Computed values

Task: estimate the transition-state theory on ωB97M-V//r2SCAN+rVV10 result for the reaction O-Fe(C5H5)* + NH3 → O-Fe(NH2)* + CpH (co-reactant's ligand exchange; following O-H* + FeCp2 → O-Fe(C5H5)* + CpH; the grafted Fe is bonded to one O and one OH of the surface) on hydroxylated (101) surface of α-cristobalite SiO2, 4.9 OH nm⁻², all single silanols (1.63 nm² cell) (remark: r2SCAN+rVV10 missed its lab check on barriers; a lower path may exist).
Answer: log k (base 10, s⁻¹) referenced to the adsorbed state, T = 400 °C 0.4